## WSTe in Pm, #6
PBE+D3(BJ) results
density of states within about 0.4 eV of the Fermi energy: 0.299 states/eV per atom

## Ni$_{2}$Ge in Pnma, #62, (1 0 0)-oriented surface, film thickness 5.2 Å
PBE results
WF: 4.65 eV

## ordered GaAs$_{0.5}$Sb$_{0.5}$ in P3m1, #156, neutral gallium monovacancy (next to 1 As and 3 Sb), 36-atom simulation cell, with respect to the elemental phases
PET-MAD-S 1.6 (machine-learned potential) results
defect formation enthalpy ΔH$_{f}$: 2.22 eV

## Zr3TiPt4Si4 in Pm, neutral Ti-on-Zr antisite (next to 6 Pt, 5 Si, 2 Ti and 2 Zr), 24-atom cell, from the pure elements
r2SCAN results
defect formation enthalpy ΔH$_{f}$: 0.58 eV

## PbCdSeTe in R3m, #160, neutral tellurium-on-selenium antisite, (0001) biaxial strain ε = -0.5%, 28-atom cell, relative to the pure elements
PET-MAD-S 1.6 (machine-learned potential) results
defect formation enthalpy ΔH$_{f}$: 0.40 eV

## SrAuSi$_{3}$ in I4mm, #107, aluminum substituting for silicon (5-fold site), 1 in every 15 substituted
PET-MAD-S 1.6 (machine-learned potential) results
energy of substitution: -0.19 eV

## ZnO, (10-10) film, about 11 Å thick, with Ni for the outermost Zn
PBEsol results
net magnetization: 0.25 μB per atom

## CoAgSi4 in R-3m
PBEsol results
unit cell dimension a: 3.793 Å
c-axis length: 21.77 Å